Simulation summary

Formula, Space group, Case, Functional, Remark, Result
Sc3YIn4N8, P3m1, "-3% biaxial strain in the (11-20) plane, other dimensions held", r2SCAN, -, "hole mass (harmonic mean over directions) 1.157 m_e; energy relative to the unstrained cell 26.60 meV/atom; mean in-plane stress, positive in tension -9.311 GPa"
SnVS3Se, P3m1, +2.4% shear strain between [11-20] and [1-100], r2SCAN, -, magnetic moment 0.2 μB per atom
Ti2CSn MAX phase, -, +0.8% biaxial strain in the (0001) plane, PET-MAD-S 1.6 (machine-learned potential), without LO-TO splitting, highest zone-center phonon 559 cm⁻¹
BiLiCl4, C2/m, -, MACE-MPA-0+D3(BJ) (machine-learned potential), -, bulk modulus 12 GPa
ScNbO4, P-4m2, -, r2SCAN, doubtful, electron effective mass 0.68 electron masses
AlB2N2P, P3m1, -, r2SCAN, -, bulk modulus 218 GPa
SiBr4, P21/c, +1.5% uniaxial strain along [001], r2SCAN+D3(BJ), -, longest distance from Si to its first shell of neighbours 2.196 Å
Al3NP2, I-4m2, -, SevenNet-l3i5 (machine-learned potential), -, bulk modulus 92 GPa
ordered W0.5Mo0.5S2, R3m, -, vdW-DF-C09, -, electron effective mass 0.59 electron masses
ordered Si0.5Ge0.5, I-4m2, -, r2SCAN, -, formation energy 0.4 eV per atom
MoNbN2, P-6m2, -, PBE, -, density of states within about 0.2 eV of the Fermi level 0.473 states/eV per atom; mean Fermi velocity 3.825 10⁵ m/s
AlGaAsSb, R3m, -, GW (G0W0@PBE), -, calculated smallest direct gap 1.176 eV